{"formula": "2H-tungsten diselenide", "sg": "P63/mmc", "case": "chlorine–chlorine complex (Cl(Se)–Cl(Se)), 2H phase, experimental lattice parameters, charge state 0, D_3h symmetry", "xc": "DFT-PBEsol", "remark": "the structure may be metastable in r2SCAN", "mean distance from Cl to 3 W neighbours (for the other of the defect's two Cl) [Å]": 2.501, "mean distance from Cl to 3 W neighbours (for one of the defect's two Cl) [Å]": 2.500}